DFT results

crystal  space group  case  theory  remark  scalar surface stress ½ Tr f (positive if tensile) [N/m]
Ba1 Sr1 Zn3  Cmcm, no. 63  (0121) facet, Ba-terminated, with Zn (out of Sr2Zn6), Ba, Sr2Zn5 (out of Sr2Zn6) and Ba beneath  r²SCAN+rVV10  -  0.1
Bi2 Se3  C2/m, no. 12  (40-1) facet, Se-terminated, with Bi, Se, Bi and Se beneath  r²SCAN+rVV10  -  0.2
Cd1 Cl6 K4  R-3c, no. 167  (11-20) facet, terminated by 2 K, with 2 Cl beneath  r²SCAN+rVV10  -  0.0
Y4GaCBi  Cmcm  (010) surface, ending in Y over Y and Bi  r2SCAN  -  0.5
BiScTeO6  P-31c  (10-10) surface, ending in Sc (out of ScTe) over 2 O, 2 O, Te (out of ScTe) and 2 O  r2SCAN  -  0.5
Ag2 Ce1 Ge2  I4/mmm, no. 139  (001) facet, terminated by a half-occupied layer of Ag, with Ge beneath  r2SCAN  -  0.0
S2 Tl1 Tm1  R-3m, no. 166  (10-110) facet, S-terminated, with TlTm beneath  r²SCAN+rVV10  4f levels left out  0.3
EuAuIn4  Cmcm  (001) surface, ending in half a plane of In over In and EuAuIn  r2SCAN  -  0.7
Ba3Fe2PtO9  C2/m  (20-1) surface, ending in half a plane of BaO over FeO2, BaO and PtO2  r2SCAN  -  -1.1
Sc5Co4Ni  P4/mmm  (110) surface, ending in Sc5Co4Ni over Sc5Co4Ni  r2SCAN  -  0.9
Fe1 Sc3 Si3  C2/m, no. 12  (001) facet, ScSi-terminated, with Sc beneath  r2SCAN  -  1.7
Ga3 Ge2 Rh1 Sc3  P-62m, no. 189  (10-10) facet, Sc-terminated, with Ge beneath  r2SCAN  -  1.4